Simulation summary

dielectric-dependent range-separated hybrid r2SCAN run on an adatom of Fe on free-standing monolayer 2H-MoS2 (remark: such values missed their lab check) finished: (+2/+1) level relative to the valence band maximum = -0.28 eV, (+2/+1) level's depth below the conduction band minimum = 3.03 eV, (+2/+1) transition level referenced to vacuum = -6.94 eV, (+1/0) level relative to the valence band maximum = 1.77 eV, (+1/0) level's depth below the conduction band minimum = 0.98 eV, (+1/0) transition level referenced to vacuum = -4.89 eV
HSE06 run on alpha-GaN, O in an interstitial position (O(i)) (remark: a lower state may be missing; the host's gap may be too narrow; this method missed its lab check) finished: (+1/0) level relative to the valence band maximum = 1.15 eV, (+1/0) level's depth below the conduction band minimum = 2.06 eV, (0/-2) level relative to the valence band maximum = 2.79 eV, (0/-2) level's depth below the conduction band minimum = 0.42 eV
HISS run on monoclinic HfO2 in P21/c, In on Hf's site next to a vacancy of O, on the O site with 3 Hf neighbours at a mean 2.08 Å, net spin 1 μB at charge +2 and 0 μB at charge +1 (remark: the host itself traps this carrier about as well; this method missed its lab check) finished: (+2/+1) level relative to the valence band maximum = 0.73 eV, (+2/+1) level's depth below the conduction band minimum = 5.85 eV
DD-RSH-CAM run on 2H-WSe2, substitutional Zr on the W site (Zr(W)) (remark: less sure for a partly filled d or f shell; a lower state may be missing) finished: (0/-1) level relative to the valence band maximum = 0.27 eV, (0/-1) level's depth below the conduction band minimum = 1.23 eV
HISS run on 4H-SiC, substitutional Pd on the Si site (Pd(Si)), on the hexagonal site of Si, net spin 3 μB at charge -1 and 2 μB at charge -2 (remark: this method missed its lab check) finished: (-1/-2) level relative to the valence band maximum = 2.85 eV, (-1/-2) level's depth below the conduction band minimum = 0.83 eV
dielectric-dependent range-separated hybrid r2SCAN run on N on Cl's site in free-standing monolayer ZrNCl (β) (remark: one charge is never the lowest in HSE06 (negative U); such values missed their lab check) finished: (0/-1) level relative to the valence band maximum = 2.79 eV, (0/-1) level's depth below the conduction band minimum = 1.09 eV, (0/-1) transition level referenced to vacuum = -5.18 eV, (-1/-2) level relative to the valence band maximum = 2.35 eV, (-1/-2) level's depth below the conduction band minimum = 1.54 eV, (-1/-2) transition level referenced to vacuum = -5.62 eV
HSE06 run on monoclinic ZrHfO4 in Pc, substitutional Si on the Hf site (Si(Hf)), an ordered alloy, in its lowest form at each charge (remark: not checked against measurements) finished: (+1/0) level relative to the valence band maximum = 1.04 eV, pressure coefficient of ε(+1/0) − EV = 4 meV/GPa, pressure derivative of the (+1/0) level depth below the conduction-band minimum = 7 meV/GPa
DD-RSH-CAM run on ferroelectric NbLiO3 in R3c, substitutional P on the O site (P(O)) (remark: this method missed its lab check) finished: (+3/-1) level relative to the valence band maximum = 4.83 eV, (+3/-1) level's depth below the conduction band minimum = 1.46 eV
r2SCAN with HSE06 band edges run on alpha-Al2O3 in R-3c, substitutional N on the O site (N(O)) (remark: an unsure finite-size correction; the host's gap may be too narrow; this method missed its lab check) finished: (+5/+4) level relative to the valence band maximum = 1.06 eV, (+5/+4) level's depth below the conduction band minimum = 7.05 eV
r2SCAN run on monoclinic ZnGaInO4 in P2/m, substitutional P on the O site (P(O)), with its cations ordered, on the O site with 2 Ga + 2 Zn neighbours at a mean 2.03 Å, net spin 1 μB at charge 0 and 0 μB at charge -1, in a metastable form at charge -1 (remark: one charge is never the lowest (negative U); this method missed its lab check) finished: (0/-1) level relative to the valence band maximum = 1.67 eV, (0/-1) level's depth below the conduction band minimum = 0.12 eV
G₀W₀@r2SCAN + r2SCAN relaxation energies run on alpha-Si3N4, substitutional Y on the Si site (Y(Si)), on the 6c site with 4 N neighbours at a mean 1.74 Å (remark: less sure for a partly filled d or f shell; the host's gap may be too narrow; not converged with the cell's size; not checked against measurements) finished: (0/-1) level relative to the valence band maximum = 1.56 eV
HSE06 run on monoclinic ZrO2, substitutional Rh on the Zr site (Rh(Zr)), net spin 1 μB at charge -4 and 0 μB at charge -5, in a metastable form at charge -4 (remark: one charge is never the lowest (negative U); it has rearranged away from the named sites) finished: (-4/-5) level relative to the valence band maximum = 4.45 eV, (-4/-5) level's depth below the conduction band minimum = 0.84 eV
G₀W₀@r2SCAN + r2SCAN+rVV10 relaxation energies run on 1T-HfS2, substitutional P on the S site (P(S)) (remark: not converged with the cell's size; not checked against measurements) finished: (0/-1) level relative to the valence band maximum = 0.63 eV